- stannite-type Cu2CdSiTe4: HSE06 calculated least direct gap 1.32 eV
- Y2Fe2B2C (space group No. 12): r²SCAN bulk modulus 133 GPa